Simulation summary

| compound | space group | system | theory | remark | result | measured |
|---|---|---|---|---|---|---|
| Ba2ZrPdO6 | Fm-3m | - | LDA | doubtful | mean electron effective mass 0.38 electron masses | - |
| Cr2NiZn | P4/mmm, no. 123 | - | PBEsol | - | density 8.109 g/cm³; mean distance to the nearest neighbour 2.411 Å; lattice constant a 3.410 Å; lattice constant c 4.016 Å; mean distance from the Zn site to its 12 nearest neighbours 2.560 Å | - |
| ZrNbSi2P2 | P4mm, no. 99 | - | PET-OMAD-S (machine-learned potential) | - | volume 16 Å³ per atom | - |
| V4Mn4Co | I4/mmm, no. 139 | - | r²SCAN | doubtful | net magnetic moment 0.6 μB per atom | - |
| SrCoSb | P6_3/mmc, no. 194 | - | PBEsol | - | lowest optical phonon at the zone centre (negative if imaginary) 62.64 cm⁻¹ | - |
| ordered Hg0.375Zn0.625S0.625Se0.375 | P3m1, no. 156 | +1% (0001) biaxial strain | MACE-MPA-0 (machine-learned potential) | - | energy relative to the unstrained cell 1.357 meV/atom; mean in-plane stress, positive in tension 0.900 GPa | - |
| C6N4 | P2_1/c, no. 14 | +0.8% (010) biaxial strain | rev-vdW-DF2 | - | mean electron effective mass 1.48 electron masses | - |
| Co7Au2 | P-31m, no. 162 | - | vdW-DF-cx | - | density of states within about 0.2 eV of the Fermi level 0.986 states/eV per atom; spin polarisation near the Fermi level -67.34 %; largest spin moment on one atom 1.639 μB | - |
| AuSbAs | P2_13, no. 198 | pressurized to 1 GPa | HSE06 | - | density of states within about 0.4 eV of the Fermi level 0.341 states/eV per atom | - |
| Zr3InN2 | P6_3/mmc, no. 194 | - | r²SCAN | - | lattice constant a 3.258 Å; lattice constant c 20.39 Å; density 7.380 g/cm³; mean distance to the nearest neighbour 2.426 Å; shortest distance from Zr to its first shell of neighbours 2.286 Å; longest distance from Zr to its first shell of neighbours 2.292 Å | - |
| 2H-SnS2 | P-3m1, no. 164 | - | r²SCAN0 | - | calculated smallest direct gap 3.758 eV | smallest direct gap 2.88 eV (CdI2 type, single crystal, forbidden direct transitions, optical absorption) |
| Sc2MnAgC | P4/mmm, no. 123 | - | PBEsol | not the ground state | density 5.742 g/cm³; mean distance to the nearest neighbour 2.237 Å; lattice constant a 4.541 Å; lattice constant c 3.713 Å; mean distance from the Ag site to its 12 nearest neighbours 3.026 Å | - |
| K2LaYO4 | P2/m, no. 10 | - | SCAN0 | - | calculated smallest direct gap 6.103 eV; median energy of the optical transitions 11.74 eV | - |
| Rh2Cu7 | Fmmm, no. 69 | - | HSE06 | - | calculated band gap 0.0 eV | - |
| ScZrNO2 | I2_12_12_1, no. 24 | pressurized to 8 GPa | HSE06 | - | calculated smallest direct gap 3.884 eV | - |
| SbFeO3 | Pnma, no. 62 | - | PET-OMat-S (machine-learned potential) | not the ground state | bulk modulus 140 GPa | - |
| MnAl | Pm-3m | - | SCAN | - | density of states within about 0.2 eV of the Fermi level 0.532 states/eV per atom; mean Fermi velocity 5.225 10⁵ m/s; spin polarisation near the Fermi level -43.03 %; largest spin moment on one atom 3.275 μB | MnAl (τ, P4/mmm): ordered moment 1.94 μB (for Mn) |
| TiPt2S2Se4 | P3m1, no. 156 | pressurized to 0.5 GPa | r²SCAN+D3(BJ) | - | lattice constant a 3.617 Å; lattice constant c 16.19 Å; density 7.409 g/cm³; mean distance to the nearest neighbour 2.471 Å; shortest distance from Se to its first shell of neighbours 2.481 Å; longest distance from Se to its first shell of neighbours 2.587 Å | - |
| Ti3Nb3Pb2 | R32, no. 155 | - | WC | - | density of states within about 0.2 eV of the Fermi level 1.627 states/eV per atom; largest spin moment on one atom 0.001 μB | - |
| W2B3 | Imm2, no. 44 | +0.5% (100) biaxial strain | r²SCAN | - | lattice constant a 3.029 Å; lattice constant b 3.100 Å; lattice constant c 10.43 Å; density 13.57 g/cm³; mean distance to the nearest neighbour 1.990 Å; shortest distance from W to its first shell of neighbours 2.258 Å | - |
| ordered Hf2In0.5Ga0.5 | C2/m, no. 12 | - | r²SCAN | - | density 12.04 g/cm³; mean distance to the nearest neighbour 2.939 Å; lattice constant a 10.76 Å; lattice constant b 3.251 Å; lattice constant c 7.565 Å; β of the conventional cell 110.5 ° | - |
| FeCu12In3 | P4/mmm, no. 123 | +4.5% uniaxial strain parallel to [100] | PBEsol | - | density of states within about 0.4 eV of the Fermi level 0.431 states/eV per atom; spin polarisation near the Fermi level -31.75 %; largest spin moment on one atom 2.629 μB; uniaxial stress, positive in tension 2.296 GPa | - |
| FeCo3Ni4 | Immm, no. 71 | - | PBEsol+SOC | - | density of states within about 0.2 eV of the Fermi level 1.115 states/eV per atom; largest spin moment on one atom 2.610 μB; largest orbital moment on one atom, in size 0.082 μB | - |
| Mo4Cr3WMn4Ga4 | P-43m, no. 215 | - | SevenNet-l3i5 (machine-learned potential) | - | volume 13 Å³ per atom | - |